Simulation summary

diamond(110):H, neutral Si atom on C's site, A = 1.07 nm² per surface cell by rev-vdW-DF2//r2SCAN+rVV10 (remark: r2SCAN+rVV10 missed its lab check) → segregation energy E(top atomic layer) − E(atomic layer 5) -2.02 eV, second-layer segregation energy relative to the fifth atomic layer (negative if favorable) -0.77 eV, segregation energy E_seg in the third atomic layer relative to the fifth (negative if favourable) -0.19 eV, 5th-to-4th-layer segregation energy (negative if favourable) -0.04 eV
clean InP (111)A substrate with the (2×2) surface structure, neutral Si atom on In's site, A = 1.80 nm² per surface cell by r2SCAN+rVV10 (remark: this method missed its lab check; may include the trapping of the dopant's carrier) → segregation energy E(top atomic layer) − E(atomic layer 5) -0.44 eV, segregation energy E_seg in the third atomic layer relative to the fifth (negative if favourable) -0.35 eV